Simulation summary

compound  space group  case  method  surface energy γ [J m-2]
Sn3Te2Se  P3m1  (12-32) surface  r2SCAN+rVV10  0.38
MgPdO3(0001) surface  R-3, No. 148  -  r2SCAN+rVV10  1.18
Na2Li2Zn15(21-31) surface  R-3m, No. 166  -  r2SCAN meta-GGA  0.87
CsAlSi16  Fd-3m  (111) surface  r2SCAN meta-GGA  1.06